* orthorhombic tridymite (SiO2) (C222_1), neutral silicon monovacancy, 36-atom cell: GGA-PBEsol net spin moment of the cell 2 μB, largest spin moment on one atom 0.575 μB